Task: estimate the GGA-PBEsol result for an Au2GeBi2(010) slab (P-1, #2) (12.0 Å thin film).
Answer: surface formation energy 0.64 J/m²

Task: estimate the WC result for a CdNaAs(010) slab (Pnma, #62) (8.9 Å thin film).
Answer: surface formation energy 0.59 J/m²

Q: What does r2SCAN+rVV10 give for a RuCa2Si2(001) slab (C2/m, #12) (8.8 Å thin film)?
A: The surface formation energy is 1.09 J/m².

Task: estimate the r2SCAN+rVV10 result for the (110) surface of CoB (I41/amd) (6.2 Å film).
Answer: surface formation energy 2.64 J/m²

Q: What does SevenNet-l3i5 (machine-learned potential) give for a RhIrBaSi2(100) slab (I-4m2, #119) (4.1 Å thin film)?
A: The surface formation energy is 1.10 J/m².

Task: estimate the r²SCAN result for an Au2Ba8P(010) slab (C2/m, #12) (9.9 Å thin film).
Answer: surface formation energy 0.33 J/m²

Q: What does HISS give for an ordered Sr0.5Ca0.5AuGa(11-20) slab (P-3m1, #164) (4.6 Å thin film) (remark: doubtful: it includes the strain energy of another functional's geometry)?
A: The surface formation energy is 0.85 J/m².

Task: estimate the PBEsol+D3(BJ) result for an ordered In0.8Al0.2N(100) slab (I-4m2, #119) (6.9 Å thin film) (remark: doubtful: it includes the strain energy of another functional's geometry).
Answer: surface formation energy 1.91 J/m²

Q: What does PET-OMAD-S (machine-learned potential) give for a Mo3TaTi2(110) slab (P4mm, #99) (4.4 Å thin film)?
A: The surface formation energy is 2.41 J/m².

Task: estimate the HSE06 result for an AlZnMg3(001) slab (C2/m, #12) (8.3 Å thin film) (remark: doubtful: it includes the strain energy of another functional's geometry).
Answer: surface formation energy 0.81 J/m²

Task: estimate the HISS result for a Mo4Nb(100) slab (I4/m, #87) (7.1 Å thin film) (remark: doubtful: it includes the strain energy of another functional's geometry).
Answer: surface formation energy 3.67 J/m²

Q: What does GGA-PBEsol give for a SnBeSb2(110) slab (I-42d, #122) (6.4 Å thin film)?
A: The surface formation energy is 0.70 J/m².

Q: What does PBEsol+D3 give for a La2OS2(010) slab (Cmc2_1, #36) (22.9 Å thin film) (remark: doubtful: it includes the strain energy of another functional's geometry)?
A: The surface formation energy is 1.10 J/m².

Q: What does LDA give for the (11-20) surface of Cd4ZnS4Se (R3m) (8.2 Å film) (remark: doubtful: it includes the strain energy of another functional's geometry)?
A: The surface formation energy is 0.50 J/m².

Task: estimate the HSE06 result for a SnZnCo(100) slab (Ama2, #40) (10.3 Å thin film) (remark: doubtful: it includes the strain energy of another functional's geometry).
Answer: surface formation energy 1.19 J/m²

Task: estimate the PET-MAD-S 1.6 (machine-learned potential) result for a Pt2ThB2C(100) slab (I4/mmm, #139) (5.7 Å thin film).
Answer: surface formation energy 2.08 J/m²